First-principles data

According to ωB97M(2)//PBE0-D3(BJ), the gas-phase reaction BiMe2(OiPr) → BiMe2 + OiPr (remark: not checked against measurements) has a bond dissociation enthalpy at 298 K of 265.6 kJ/mol. At the HISS level, a regular As-As bond with added 2 H near the interface of Al2O3 on As-terminated In0.5Ga0.5As(001) (1.2 Å below the upper Al2O3/As-terminated In0.5Ga0.5As(001) interface (interface 1), in the In0.5Ga0.5As) (remark: one site in one model; includes a wider rearrangement of the stack; not checked against measurements) shows a binding energy (positive if bound) relative to 2 free H atoms (charge +2 before and after) of 5.64 eV, a binding energy (positive if bound) relative to 2 free H atoms (Fermi level at the VBM of In0.5Ga0.5As) of 5.45 eV and a binding energy (positive if bound) relative to 2 free H atoms (Fermi level at mid-gap of In0.5Ga0.5As) of 4.68 eV. At the HSE06 on r²SCAN geometries level, an O atom (bonded to 1 In and 2 Ga; 3.22 Å from the defect) at an O vacancy (charge +2; the missing O was bonded to 4 Ga; nearest metals Ga at 2.1 Å, Ga at 2.1 Å, Ga at 2.1 Å, Ga at 2.2 Å and Ga at 3.3 Å) in amorphous In-Ga oxide (In:Ga = 1:2) (remark: such values missed their lab check; a learned potential made the glass) shows a quadrupole coupling C_Q of ¹⁷O of 4.74 MHz. At the r²SCAN+rVV10 level, the reaction Hf(OtBu)4 → C16H35HfO4* + H* (by C-H scission; Hf(OtBu)4 = tetrakis(tert-butoxo)hafnium) at a full inhibitor layer of butanethiol (bound by BuSH → C4H9S* + ½ H2; 6.1 per nm²), less one molecule per cell, on bare Cu(111) (1.48 nm² cell) (remark: not checked against measurements; a surface atom is drawn up, over an unknown barrier; an unconfirmed saddle) shows a transition-state energy (relative to the separated reactants) of 1.84 eV, an activation barrier (from the adsorbed state) of 2.72 eV and a shift of the transition-state energy by the inhibitor (inhibited less uninhibited surface, each at its best site) of 2.19 eV. At the LDA on r²SCAN+rVV10 geometries level, the Yb-for-Li substitution at a (11-20)-plane 180° domain wall in the R3c phase of LiNbO3 (Y-wall geometry, charge state +2, defect at (0.25, 0.25, 0.25) in the paraelectric parent's rhombohedral setting, one defect per 82 Å² of wall area) (remark: not checked against measurements; uncorrected for its images' field, which can attract the wall) shows a barrier for the wall to step through the defect (easier direction) of 0.125 eV, a barrier for the wall to step through the defect (harder direction) of 0.154 eV, a highest overall climb for the wall to pass the defect (easier direction) of 0.213 eV and a highest overall climb for the wall to pass the defect (harder direction) of 0.217 eV. At the DFT-r2SCAN level, an As dopant on an O site (AsO) in quartz (O2Si) [P3221] (N↑ − N↓ equivalent to 1 μB at q = 0 and 0 μB at q = -1) (remark: a lower state was found; such values missed their lab check) shows a relaxation energy (charge 0, from the geometry of charge -1) of 0.95 eV, a Huang Rhys factor (charge 0, from the geometry of charge -1) of 18, an effective phonon energy (charge 0, along the 0/-1 configuration coordinate) of 39 meV, a relaxation energy (charge -1, from the geometry of charge 0) of 0.95 eV, a Huang Rhys factor (charge -1, from the geometry of charge 0) of 18 and an effective phonon energy (charge -1, along the 0/-1 configuration coordinate) of 40 meV. According to ωB97M-V//ωB97X-D3(BJ), the CHF2CH2CF2 + F channel of gas-phase CF3CH2CHF2 dissociation (parent molecule: 1,1,1,3,3-pentafluoropropane) (remark: not checked against measurements) has a bond dissociation energy at 0 K of 5.43 eV. At the r²SCAN+rVV10 level, Pca2_1 ZrO2 with 12.5 cat.% Y filling consecutive cation layers one by one along the a axis and compensating V_O on 3.12% of O sites (σ = 0, Zr28Y4O62 supercell) (remark: not checked against measurements; the polar phase is strongly distorted) shows a Hill bulk modulus of 201 GPa and a Hill shear modulus of 88 GPa. At the r²SCAN+rVV10 level, an m-ZrO2 (-111) slab in vacuum (P21/c, 5 cation layers) (1 added O (peroxo) per side per 44 Å² cell) (remark: not checked against measurements) shows an effective coordination number in cation layer 1 (counted from the surface, mean of both faces) of 6.2, an effective coordination number in cation layer 2 (counted from the surface, mean of both faces) of 6.8 and an effective coordination number in cation layer 3 (counted from the surface, mean of both faces) of 6.7. At the DFT (LDA) level, Zn0.67Mg0.33O, layered hexagonal, buckling suppressed by constraint, Y dopant on 8.33% and compensating V_cation on 4.17% of cation sites (stress-free, Zn26Mg16Y4O48 SQS supercell, one configuration) (remark: not checked against measurements) shows an energy relative to the wurtzite phase of 43.3 meV per formula unit. At the ωB97M-V//ωB97X-D3(BJ) level, the gas-phase dissociation Si(O)Me2 → SiMe2 + O (remark: not checked against measurements) shows a bond dissociation energy at 0 K of 6.53 eV. According to HSE06 ΔSCF on r²SCAN+rVV10 geometries, a surface Si atom (bonded to 3 Si, and to Hf of the adsorbate; 0.2 Å above the adsorbate-free surface's top heavy atom) beside the adsorbed product of the step Si-H* + Hf(MeCp)2Me(OMe) → Si-Hf(MeCp)2(OMe)* + CH4 on H/Si(100)-(2×1) (1 ML, one H per dimer atom) (adsorbed at an areal density of 0.85/nm²) (remark: its lab check passed, but had no case like this; the product may have lower forms) has a core-level Si 2p3/2 binding energy (from the vacuum level of the adsorbate-free surface, calibrated to one measured line) of 103.65 eV and a core-level Si 2p3/2 binding-energy shift (relative to the substrate's own line) of -0.27 eV. At the r²SCAN+rVV10 with HSE06 band edges level, a Sn dopant on a Te site (SnTe) in zinc-blende TeZn (chemical potentials referenced to the elemental phases) (remark: not checked against measurements) shows a formation energy with Fermi level in mid gap of 2.81 eV and a most stable charge with Fermi level in mid gap of -1 e. At the rev-vdW-DF2 level, CF3C(O)2CC(CF3)O* → CC(CF3)O* + CF3C(O)O* on Rh(211) shows a C-C distance in the transition state (breaking bond) of 2.05 Å, a magnitude of the transition state's imaginary frequency (rigid slab) of 402 cm-1, a net Bader charge on the adsorbate in the transition state of -1.43 e and a zero-point correction to the forward barrier of -0.04 eV. At the transition-state theory on optB88-vdW//r²SCAN+rVV10 (no better than guessing on published processes) level, the initial uptake of bis(ethylcyclopentadienyl)ruthenium after the inhibitor 3-hexyne (100 Pa; a full layer wherever it stays) on clean Ru(0001) surface versus an a-HfO2 surface with 6.7 OH groups per nm² (partial pressure of the precursor: 10 Pa) (remark: r2SCAN+rVV10 missed its lab check on sticking probabilities; first steps on ideal surfaces, not a film's selectivity; one patch of a glass that a learned potential made; the limits are for a further step that takes 1 s or no time; this approach missed its lab check on selectivity; uptake on Ru(0001) is rough) shows a lower limit of log10 of the uptake rate on Ru(0001) over that on HfO2 (150 °C) of -17.2, a lower limit of log10 of the uptake rate on Ru(0001) over that on HfO2 (250 °C) of -15.0, a upper limit of log10 of the uptake rate on Ru(0001) over that on HfO2 (150 °C) of -4.3 and a upper limit of log10 of the uptake rate on Ru(0001) over that on HfO2 (250 °C) of -4.3. At the r²SCAN on r²SCAN+rVV10 geometries level, intact adsorbed N2H4 on 0.25 ML O(fcc)/Ir(111)-(2×2) (adsorbed at an areal density of 0.98/nm²) shows a work function with the adsorbate of 5.12 eV. At the r²SCAN+rVV10//rev-vdW-DF2 level, the reaction 1/2 [Sc(N(CH3)2)3]2(g) + 3 AlH3(N(CH3)3)(g) → Al3Sc(s) + 3 N(CH3)3(g) + 3 HCN(g) + 6 H2(g) + 3 CH4(g) (remark: this method missed its lab check, putting depositions too far uphill) shows an electronic reaction energy of 4.68 eV, a reaction free energy with each gas at 1 bar (200 °C) of -3.45 eV, a reaction free energy with each gas at 1 bar (300 °C) of -4.95 eV and a reaction free energy with each gas at 1 bar (400 °C) of -6.45 eV. At the PBEsol + Landauer transport level, the Co-containing Σ7 (0001) CSL twist boundary in hcp Ru (taking the place of ruthenium atoms, 2.26 solute atoms per square nanometre) (remark: the same calculation in r2SCAN missed its lab check on pure metals' clean boundaries; what a magnetic solute adds depends strongly on the functional; the functionals differ on the solute's moment; may not be converged) shows a specific resistance of one spin channel alone (spin up) of 1.24 fΩ m² and a specific resistance of one spin channel alone (spin down) of 1.22 fΩ m². At the r²SCAN with HSE06 band edges level, a Ta interstitial (Ta_i) in sapphire (Al2O3) (remark: a lower state may be missing; a charge may not be stable) shows a lowest stable charge of -3 e. According to LAK on r²SCAN geometries, InGaZnO4 (R3m) containing 3.1×10²¹ cm⁻³ of Ge_In defects (25% of In sites) (host crystal with unmixed Ga and Zn layers at its undoped r2SCAN lattice constants, regularly spaced neutral dopants, without spin-orbit effects) (remark: not checked against measurements) has a number of free electrons per dopant of 1. According to DD-PBE0, nitrogen substituting for oxygen in amorphous InGaZnO4 (O site, d(O–In) = 2.06, 2.21, 2.24 Å and d(O–Zn) = 2.16 Å in the defect-free structure) (remark: a learned potential made the glass; not checked against measurements, and a related check on crystals missed; a single hole may be bound too weakly; one site in one model) has a transition level below conduction band (+1/0) of 2.02 eV and a transition level above valence band (+1/0) of 1.49 eV. According to TASK on r²SCAN geometries, P6_3mc GaN with a substitutional Ge_N concentration of 6.1×10²⁰ cm⁻³ (1.39% of N sites) (neutral dopants arranged periodically, fixed undoped r2SCAN cell, without spin-orbit interaction) (remark: not checked against measurements) has a computed change in the band gap on doping (between the host-like band edges) of 0.114 eV. At the r²SCAN+rVV10//rev-vdW-DF2 level, the surface reaction MoO2Cl2(ads) + Al(ads) → MoO2Cl(ads) + AlCl(ads) on Mo(321) (remark: this method puts whole depositions too far uphill) shows a reaction energy (each species adsorbed separately) of -0.17 eV. At the DFT-HSE06 level, aluminum atom replacing hafnium in a free-standing 1T-HfS2 monolayer (remark: depends on the cell's size; one charge is never the lowest in HSE06 (negative U); such values missed their lab check) shows a transition level above valence band (+1/0) of 0.61 eV, a transition level below conduction band (+1/0) of 1.57 eV, a transition level relative to the vacuum level (+1/0) of -6.45 eV, a transition level above valence band (0/-1) of 0.28 eV, a transition level below conduction band (0/-1) of 1.90 eV and a transition level relative to the vacuum level (0/-1) of -6.78 eV.